At the r²SCAN ΔSCF on r²SCAN+rVV10 geometries level, a Cl atom (bonded to Ta, and to Al of the surface; one of 3 alike) of intact adsorbed TaCl5 on pristine α-Al2O3(0001) (surface coverage 0.73 nm⁻²) (remark: not checked against measurements) shows a Cl 2p3/2 chemical shift referenced to gas-phase TaCl5, mean of 5 Cl bonded to Ta of -1.21 eV, an initial-state term of the Cl 2p3/2 core-level binding-energy shift relative to Cl with an Ta neighbour in gaseous TaCl5, averaged over 5 such atoms of -0.47 eV and a final-state (screening) contribution to the Cl 2p3/2 binding-energy shift relative to Cl bonded to Ta in gaseous TaCl5, averaged over 5 such atoms of -0.74 eV.
According to r²SCAN+rVV10, the reaction Si-C + H2S → Si-SH + H-C of one molecule with one Si-C bond in SiCO glass without hydrogen (carbon content 9 at.%, represented by Si42C10O64) (site: 1.97 Å Si–C bond selected for low product energy, Si coordinated by 3 O and 1 C, leaving C by 4 Si, angles to the bond 100°, 110° and 111°) (remark: the glass is a bond-switching model; the highest of 2 saddles) has a calculated supercell bandgap at the Γ point in the transition state of 4.93 eV.
At the r²SCAN on r²SCAN+rVV10 geometries level, the reaction Si-H + HBr → Si-Br + H2 of one molecule with one Si-H bond in hydrogenated amorphous silicon carbide (SiC:H) with 42% H (modelled as Si40C44H60) (at one 1.48 Å bond picked as typical, with the attacked Si bonded to 1 H and 3 C, and the leaving H to 1 Si) (remark: the same calculation in r2SCAN+rVV10 missed its lab check on reaction energies; the glass is a bond-switching model) shows a final-state energy relative to the free reactant molecule and pristine glass (by-product in the gas phase, negative if exoergic) of -0.11 eV.
At the HSE level, Mn on Ga's site next to interstitial N in wurtzite GaN [P63mc] (in its lowest form at each charge) (remark: not checked against measurements) shows a lowest eigenvalue of the elastic dipole tensor in charge state -1, with the Fermi level at the VBM (positive for lattice expansion) of 12.2 eV, a middle of the three eigenvalues of the elastic dipole P, charge state q = -1, Fermi level pinned at the VBM, P > 0 for expansion of 14.1 eV and an elastic dipole tensor, max. principal value (q = -1, E_F at VBM, > 0 for expansion) of 16.2 eV.
At the RPBE ΔSCF on r²SCAN+rVV10 geometries level, a Cl atom (in Cl4W; bonded to W, and to 2 Mo of the surface) of reacted WCl5 (split into Cl4W (on Mo and O) and Cl (on Mo)) on Mo(110)-(2×1) with 0.5 ML of O in threefold hollow sites (surface coverage 0.89 nm⁻²) (remark: its lab check passed, but had no case like this; other products may be lower) shows a BE(Cl 2p3/2) relative to the Fermi edge with single-line experimental calibration of 199.08 eV.
According to PBEsol on r²SCAN geometries, one impact of a neutral 25 eV Ar atom on Ge(100)-(2×1), with one Cl on each dimer atom (incident along the normal, on a line that passes 0.71 Å from Ge 2.6 Å below the top and 1.29 Å from Ge 4.0 Å below the top, slab at 0 K) (remark: not checked against measurements; one trajectory, not a mean) has a total-energy difference, final state (relaxed slab, departed species at rest) minus initial state (undisturbed slab, free projectile) of 1.88 eV.
At the DD-RSH-CAM level, a silver interstitial in ζ-niobium pentoxide (remark: a further charge may be stable; a lower state may be missing; this method missed its lab check) shows a most positive thermodynamically stable charge state of 5 e and a minimum stable charge state of 0.00 e.
At the DD-PBE0 on HSE06 geometries level, a magnesium–vacancy defect pair (Mg_Zr–V_O) in baddeleyite (zirconia) (charge +1, spin 1/2, on the O site with 3 Zr at a mean 2.09 Å, about C1 symmetry, nucleus: O with 3 Zr at 2.05 to 2.20 Å, 2.6 Å from the atom with the most spin) (remark: this charge is never the stable one; the sign means little, as η is near 1) shows a ¹⁷O quadrupole coupling constant of -1.45 MHz.
At the r²SCAN level, magnesium diffusion by exchange with a vacancy in RuTi [#221] (at a Ti lattice site with a paired Ti vacancy, rich limits bounded by the pure elements or by spontaneously forming vacancies, no competing compounds included) (remark: this method missed its lab check; may not be converged with the cell's size; an upper bound; diffusion in real samples may be far faster) shows an activation energy of diffusion with equilibrium vacancies, Ru-rich of 5.04 eV and an activation energy of diffusion with equilibrium vacancies, Ti-rich of 6.74 eV.
At the harmonic transition-state theory on RPBE//rev-vdW-DF2 level, surface decomposition of CH3C(CH)O* to CH3CCH* + O* on the Al termination of NiAl(100) (remark: the surface itself rearranges) shows a log10 of the forward rate constant in s⁻¹ at 200 °C of 4.6, a log10 of the forward rate constant in s⁻¹ at 300 °C of 5.9, a log10 of the forward rate constant in s⁻¹ at 400 °C of 6.8 and a log₁₀(k_−1/s⁻¹), reverse step, per site with θ = 1 for each reacting adsorbate, T = 300 °C of -0.2.
According to PBE0-D3(BJ) on r²SCAN+rVV10 geometries, the reaction Ge-Ge + H2O → Ge-OH + H-Ge of one molecule with one Ge-Ge bond in non-crystalline GeSe (single site chosen for a low-energy TS: bond length 2.65 Å, Ge under attack bound to 2 Se and 2 Ge, departing Ge bound to 2 Se and 2 Ge with angles of 99°, 108° and 140° to that bond) (remark: barely checked against measurements; a learned potential made the glass; probably about 0.2 eV too low, to judge by coupled cluster on molecules; the highest of 2 saddles) has a transition state energy E_TS (referenced to the free gas and pristine glass) of 0.88 eV and an activation energy E_a from the lowest-energy pre-reaction state at the bond of 0.73 eV.
According to ωB97X-D3(BJ), the gas-phase reaction Ru(cyclo[CHCHCHCHN])(EtCp) + Si(CH3)(OSiH3)3 → Ru(cyclo[CHCHCHCHN])(CH3) + Si(OSiH3)3(cyclo[C(CH2CH3)CHCHCHCH]) (second reactant: a molecular model of a methyl; surface modeled: a low-k organosilicate) has an entropy change at 298 K and 1 bar from the separated reactants to the singlet activated complex of step 2 of 2 of -233.8 J/(mol K) and a ΔE_ZPE (separated reactants → transition state of singlet step 2 of 2) of 4.2 kJ/mol.
At the HSE06 on r²SCAN geometries level, an O atom (bonded to 3 Ga at 1.85 to 1.95 Å) (the 3rd highest in coupling of 3 such) in amorphous Ga2O3 (a-Ga2O3) (defect-free, melt-quenched sample 6) (remark: such values missed their lab check; a learned potential made the glass) shows a C_Q(¹⁷O) of 2.42 MHz.
According to HISS, interstitial H near the Al2SiO5/GaN(0001) interface (depth 3.3 Å in a-Al2SiO5 from interface 2 (N-face GaN (000-1) against Al2SiO5), coordinated by 1 O at q = +1, by 2 Al at q = -1, E_F = E_VBM(GaN), H2-molecule reference) (remark: one site in one model; includes a wider rearrangement of the stack; not converged with the cell's size; not checked against measurements) has a ΔH_f (q = -1) of 3.52 eV.
According to r²SCAN+rVV10//rev-vdW-DF2, the dissociation of adsorbed SiH3N(CH3)2 into adsorbed N(CH3)2 and SiH3 on Si-terminated NiSi2(111) with 8.7 preadsorbed Cl atoms per nm² (1.15 nm² surface supercell) (remark: the same calculation in rev-vdW-DF2 missed its lab check on clean surfaces' barriers; the surface itself rearranges; it binds differently on the clean surface; the clean surface's value is doubtful) has a difference in gas-referenced transition-state energy between the covered and clean surfaces (covered − clean) of 3.68 eV.
According to ωB97X-D3(BJ), the post-reaction complex of the gas-phase protolysis NbH2F3 + H2 → NbH3F2 + HF (singlet state) has a Nb-F bond length (bond that breaks during the reaction) of 2.52 Å, a niobium-fluorine bond order from Mayer analysis for the bond that the reaction breaks of 0.13, an interatomic distance for the H–H bond that undergoes cleavage of 2.51 Å, a Mayer bond order of the hydrogen–hydrogen bond that breaks during the reaction of 0.00, a d(Nb–H) for the bond formed by the reaction of 1.74 Å and a Mayer bond order of the Nb–H bond formed in the reaction of 0.98.